Calculated properties

compound & symmetry & functional & result \\
\hline
cubic Ca₄Ni & Pm3̄m & r²SCAN & occupation n_3d per Ni atom 9.2; barycentre of the filled part of the Ni 3d band referenced to the Fermi energy -1.51 eV \\
orthorhombic Cs₂BeHfS₄ & Fddd & r2SCAN+rVV10 & occupation n_5p per Cs atom 6.0; centroid of the occupied Cs 5p PDOS (E_VBM = 0) -7.62 eV; occupation n_5d per Hf atom 2.8; occupation n_3p per S atom 4.7; centroid of the occupied S 3p PDOS (E_VBM = 0) -1.61 eV \\
orthorhombic TaRh₂Au & Pmmn & r²SCAN & occupation n_5d per Ta atom 3.8; barycentre of the filled part of the Ta 5d band referenced to the Fermi energy -3.19 eV; occupation n_4d per Rh atom 8.3; barycentre of the filled part of the Rh 4d band referenced to the Fermi energy -2.80 eV; occupation n_5d per Au atom 9.5; barycentre of the filled part of the Au 5d band referenced to the Fermi energy -5.46 eV \\
CsGdPo2 & R-3m & r2SCAN+rVV10 & occupation n_6p per Po atom 4.8; centroid of the occupied Po 6p PDOS (E_VBM = 0) -1.60 eV \\
hexagonal BiPd₂Te₂ & P6₃/mmc & r2SCAN+rVV10 & occupation n_5s per Te atom 1.9; barycentre of the filled part of the Te 5s band referenced to the Fermi energy -11.43 eV; occupation n_5p per Te atom 4.1; barycentre of the filled part of the Te 5p band referenced to the Fermi energy -3.13 eV \\
rhombohedral Ra₂AcSbO₆ & R3̄ & r²SCAN & occupation n_5p per Sb atom 1.2; centroid of the occupied Sb 5p PDOS (E_VBM = 0) -3.57 eV; occupation n_2p per O atom 5.1; centroid of the occupied O 2p PDOS (E_VBM = 0) -1.40 eV \\
Tl3UGe2Se6 & C2/m & r2SCAN+rVV10 & occupation n_6s per Tl atom 1.9; centroid of the occupied Tl 6s PDOS (E_VBM = 0) -4.47 eV; occupation n_6p per Tl atom 1.0; occupation n_6d per U atom 2.7; occupation n_5f per U atom 2.8; centroid of the occupied U 5f PDOS (E_VBM = 0) -0.77 eV \\
AcPdSi3 & I4mm & r²SCAN & occupation n_6d per Ac atom 2.3; barycentre of the filled part of the Ac 6d band referenced to the Fermi energy -3.84 eV; occupation n_5f per Ac atom 0.6; barycentre of the filled part of the Ac 5f band referenced to the Fermi energy -3.57 eV; occupation n_4d per Pd atom 9.2; barycentre of the filled part of the Pd 4d band referenced to the Fermi energy -4.29 eV \\
monoclinic Ca₂Pd₂Pt & C2/c & r²SCAN & occupation n_4d per Pd atom 9.6; barycentre of the filled part of the Pd 4d band referenced to the Fermi energy -2.73 eV; occupation n_5d per Pt atom 9.3; barycentre of the filled part of the Pt 5d band referenced to the Fermi energy -2.63 eV \\
C5H5NCl2 & P21/m & r2SCAN+rVV10 & occupation n_2p per C atom 2.7; centroid of the occupied C 2p PDOS (E_VBM = 0) -5.41 eV; occupation n_1s per H atom 0.6; centroid of the occupied H 1s PDOS (E_VBM = 0) -6.34 eV; occupation n_2p per N atom 3.5; centroid of the occupied N 2p PDOS (E_VBM = 0) -6.78 eV \\
Zr3IrAl3 & Cmcm & r²SCAN & occupation n_4d per Zr atom 3.1; barycentre of the filled part of the Zr 4d band referenced to the Fermi energy -1.73 eV; occupation n_5d per Ir atom 8.1; barycentre of the filled part of the Ir 5d band referenced to the Fermi energy -3.27 eV; occupation n_3p per Al atom 2.3; barycentre of the filled part of the Al 3p band referenced to the Fermi energy -2.88 eV \\
monoclinic zirconium pentatelluride (ZrTe₅) & Cm & r2SCAN+rVV10 & occupation n_4d per Zr atom 3.0; centroid of the occupied Zr 4d PDOS (E_VBM = 0) -2.53 eV; occupation n_5s per Te atom 1.9; centroid of the occupied Te 5s PDOS (E_VBM = 0) -11.17 eV; occupation n_5p per Te atom 4.1; centroid of the occupied Te 5p PDOS (E_VBM = 0) -2.85 eV \\
monoclinic In₆SnTe₁₀ & C2 & r2SCAN+rVV10 & occupation n_5s per Te atom 1.8; centroid of the occupied Te 5s PDOS (E_VBM = 0) -10.82 eV; occupation n_5p per Te atom 4.3; centroid of the occupied Te 5p PDOS (E_VBM = 0) -2.34 eV \\
orthorhombic La₄SiN₂ & Cmcm & r²SCAN & occupation n_2p per N atom 3.9; barycentre of the filled part of the N 2p band referenced to the Fermi energy -2.83 eV \\
AgAl5Se8 & C2 & r²SCAN & occupation n_4d per Ag atom 9.8; centroid of the occupied Ag 4d PDOS (E_VBM = 0) -2.83 eV; occupation n_3p per Al atom 1.6; occupation n_4p per Se atom 4.6; centroid of the occupied Se 4p PDOS (E_VBM = 0) -2.82 eV \\
triclinic C₁₂H₉F₃N₂Si & P1̄ & r2SCAN+rVV10 & occupation n_2p per N atom 3.1; centroid of the occupied N 2p PDOS (E_VBM = 0) -4.74 eV; occupation n_1s per H atom 0.7; centroid of the occupied H 1s PDOS (E_VBM = 0) -5.49 eV; occupation n_3p per Si atom 0.9; centroid of the occupied Si 3p PDOS (E_VBM = 0) -5.75 eV \\
triclinic K₃TiO₃(NH₂) & P1̄ & r²SCAN & occupation n_2p per N atom 4.5; centroid of the occupied N 2p PDOS (E_VBM = 0) -2.62 eV; occupation n_1s per H atom 0.4; centroid of the occupied H 1s PDOS (E_VBM = 0) -5.45 eV \\
Y5Te8 & C2/m & r2SCAN+rVV10 & occupation n_4d per Y atom 1.9; occupation n_5s per Te atom 1.7; barycentre of the filled part of the Te 5s band referenced to the Fermi energy -10.07 eV; occupation n_5p per Te atom 4.5; barycentre of the filled part of the Te 5p band referenced to the Fermi energy -1.59 eV \\
K2CmF7 & C2/c & r²SCAN & occupation n_3p per K atom 6.0; centroid of the occupied K 3p PDOS (E_VBM = 0) -9.30 eV; Cm 6d orbital occupancy per atom 1.2; ε_6d − E_VBM (Cm, occupied states) -2.80 eV; Cm 5f orbital occupancy per atom 6.5; ε_5f − E_VBM (Cm, occupied states) -1.90 eV \\
hexagonal Cr₄GaGeC₂ & P6̄m2 & r²SCAN & occupation n_4s per Ge atom 1.4; barycentre of the filled part of the Ge 4s band referenced to the Fermi energy -9.02 eV; occupation n_4p per Ge atom 2.8; barycentre of the filled part of the Ge 4p band referenced to the Fermi energy -3.84 eV; occupation n_2p per C atom 3.3; barycentre of the filled part of the C 2p band referenced to the Fermi energy -4.65 eV \\
orthorhombic ScZrP & Pnma & r²SCAN & occupation n_3d per Sc atom 2.0; barycentre of the filled part of the Sc 3d band referenced to the Fermi energy -2.00 eV; occupation n_4d per Zr atom 3.2; barycentre of the filled part of the Zr 4d band referenced to the Fermi energy -2.08 eV; occupation n_3p per P atom 3.9; barycentre of the filled part of the P 3p band referenced to the Fermi energy -4.12 eV \\
Rb3Cu2PdF9 & C2 & r2SCAN+U & occupation n_4p per Rb atom 6.0; centroid of the occupied Rb 4p PDOS (E_VBM = 0) -8.73 eV; occupation n_3d per Cu atom 9.1; centroid of the occupied Cu 3d PDOS (E_VBM = 0) -3.62 eV; occupation n_4d per Pd atom 8.3; centroid of the occupied Pd 4d PDOS (E_VBM = 0) -1.91 eV \\
monoclinic TlMnCr₂O₈ & C2/m & r2SCAN+U & occupation n_6s per Tl atom 1.9; centroid of the occupied Tl 6s PDOS (E_VBM = 0) -2.34 eV; occupation n_6p per Tl atom 0.4; centroid of the occupied Tl 6p PDOS (E_VBM = 0) -3.33 eV; occupation n_3d per Mn atom 4.8; centroid of the occupied Mn 3d PDOS (E_VBM = 0) -3.61 eV \\
orthorhombic CrCoRh & Cmcm & r²SCAN & occupation n_3d per Cr atom 5.0; barycentre of the filled part of the Cr 3d band referenced to the Fermi energy -2.11 eV; occupation n_3d per Co atom 7.7; barycentre of the filled part of the Co 3d band referenced to the Fermi energy -2.56 eV; occupation n_4d per Rh atom 8.3; barycentre of the filled part of the Rh 4d band referenced to the Fermi energy -3.11 eV \\
C14H10F2N2O2 & P21/c & r2SCAN+rVV10 & occupation n_2p per N atom 3.6; centroid of the occupied N 2p PDOS (E_VBM = 0) -6.42 eV; occupation n_2p per F atom 5.3; centroid of the occupied F 2p PDOS (E_VBM = 0) -6.16 eV \\
Cd2SnGeAs4 & I-4 & r2SCAN+rVV10 & occupation n_4d per Cd atom 10; centroid of the occupied Cd 4d PDOS (E_VBM = 0) -8.59 eV; occupation n_5s per Sn atom 1.3; centroid of the occupied Sn 5s PDOS (E_VBM = 0) -8.09 eV; occupation n_5p per Sn atom 2.2; occupation n_4s per Ge atom 1.3 \\
tetragonal Mo₂Ni₆Cu & P4₂/mnm & r²SCAN & occupation n_4d per Mo atom 5.4; barycentre of the filled part of the Mo 4d band referenced to the Fermi energy -3.35 eV; occupation n_3d per Ni atom 8.8; barycentre of the filled part of the Ni 3d band referenced to the Fermi energy -2.22 eV; occupation n_3d per Cu atom 9.7; barycentre of the filled part of the Cu 3d band referenced to the Fermi energy -3.48 eV \\
tetragonal SrIrPdGaSn & P4/nmm & r²SCAN & occupation n_4p per Ga atom 2.1; barycentre of the filled part of the Ga 4p band referenced to the Fermi energy -3.41 eV; occupation n_5s per Sn atom 1.5; barycentre of the filled part of the Sn 5s band referenced to the Fermi energy -7.80 eV; occupation n_5p per Sn atom 2.9; barycentre of the filled part of the Sn 5p band referenced to the Fermi energy -2.91 eV \\
C6H4Cl8N2P4 & P21/c & r2SCAN+rVV10 & occupation n_2p per N atom 3.9; centroid of the occupied N 2p PDOS (E_VBM = 0) -5.30 eV; occupation n_3p per Cl atom 5.2; centroid of the occupied Cl 3p PDOS (E_VBM = 0) -2.87 eV \\
orthorhombic ZnInCrSe₄ & Imma & r²SCAN & occupation n_3d per Zn atom 10; centroid of the occupied Zn 3d PDOS (E_VBM = 0) -6.75 eV; occupation n_5s per In atom 1.0; centroid of the occupied In 5s PDOS (E_VBM = 0) -6.03 eV; occupation n_5p per In atom 1.6; occupation n_3d per Cr atom 4.7 \\
hexagonal Rh₂Bi₃ & P6₃/mmc & r²SCAN & occupation n_4d per Rh atom 8.5; barycentre of the filled part of the Rh 4d band referenced to the Fermi energy -2.29 eV; occupation n_6s per Bi atom 1.8; barycentre of the filled part of the Bi 6s band referenced to the Fermi energy -11.19 eV; occupation n_6p per Bi atom 3.0; barycentre of the filled part of the Bi 6p band referenced to the Fermi energy -3.48 eV \\
orthorhombic Ag₅GaAl & Cmcm & r²SCAN & occupation n_3p per Al atom 2.6; barycentre of the filled part of the Al 3p band referenced to the Fermi energy -3.39 eV \\